According to transition-state theory on HSE06-D3(BJ)//r2SCAN+rVV10, the reaction O-H* + HfCp2Cl2 → O-Hf(C5H5)Cl2* + CpH (HfCp2Cl2 = dichlorobis(cyclopentadienyl)hafnium) at a full inhibitor layer of bis(dimethylamino)dimethylsilane (bound by SiMe2(NMe2)2 + H* → SiC4H12N* + C2H7N; 2.1 per nm²) on amorphous SiO2 with 4.1 OH per nm² (1.45 nm² cell, gas at 10 Pa) (remark: not checked against measurements; one patch of a glass that a learned potential made; the slab has a lower form; with estimated vibrations) has a log10 of the rate constant of the reaction from the adsorbed state in s⁻¹ (250 °C) of -13.7.

According to optB88-vdW//rev-vdW-DF2, the reaction cyclo[CH2CH2CH2CH2CH2]* → cyclo[CH2CH2CH2CH2CH]* + H* on Ir(111) (remark: not checked against measurements) has a reaction energy (each species adsorbed separately) of -0.07 eV.

According to PBEsol ΔSCF on r2SCAN geometries, Mg_Ga in ZB GaAs (charge -1, atom: As with 3 Ga at 2.42 Å and 1 Mg at 2.54 Å, 2.5 Å from the defect) (remark: such values missed their lab check; one k-point can split like atoms by about 0.3 eV) has a core-level As 3d binding-energy shift (relative to the perfect crystal) of -0.61 eV.

According to r2SCAN-D4//ωB97X-D3(BJ), the gas-phase ion-pair formation e⁻ + GeCl3(NHtBu) → GeCl3⁻ + NHtBu⁺ (rearranged) + e⁻ (remark: not checked against measurements) has a thermochemical threshold energy at 0 K of 4.40 eV.

According to HSE06 on r2SCAN geometries, a Zn atom (neighbours O at 1.89, 1.93, 1.94 and 2.19 Å; nearest metal Ga at 2.77 Å; 2.83 Å from the defect) at an O vacancy (charge +2; the missing O was bonded to 1 In, 2 Ga and 1 Zn; nearest metals Ga at 2.1 Å, Ga at 2.2 Å, In at 2.5 Å, Zn at 2.8 Å and Ga at 3.7 Å) in a-InGaZnO₄ (low density, 5.53 g/cc) (remark: such values missed their lab check; a learned potential made the glass) has a quadrupole coupling C_Q of ⁶⁷Zn of 33.1 MHz and a field-gradient asymmetry η of 0.51.

At the optB88-vdW//rev-vdW-DF2 level, the reaction AlI2* → AlI* + I* on Al-terminated θ-CuAl2(001) (remark: the same calculation in rev-vdW-DF2 missed its lab check) shows an activation barrier from the adsorbed reactant of 0.34 eV.

At the optB88-vdW//rev-vdW-DF2 level, chlorine adatom layer on the Ti₅Si₃(0001) surface exposing both silicon and titanium (supercell area of 1.44 nm²) (remark: not checked against measurements; its magnetic state may differ from rev-vdW-DF2's) shows a mean formation energy per adsorbate (4.2 per nm², against Cl2(g)) of -2.95 eV, a mean formation energy per adsorbate (5.6 per nm², against Cl2(g)) of -2.71 eV, a mean formation energy per adsorbate (6.9 per nm², against Cl2(g)) of -2.53 eV and a mean formation energy per adsorbate (8.3 per nm², against Cl2(g)) of -2.38 eV.

According to rev-vdW-DF2, Cl in place of one Ni atom 3.8 Å below the Ni-terminated δ-Ni2Si(100) surface (axes b < a < c, Cl relaxes off the site) (remark: this method missed its lab check on pure metals; the clean slab may be magnetic) has a substitution energy (Cl taken from gaseous HCl minus ½ H2, Ni returned to ferromagnetic solid Ni) of 4.08 eV.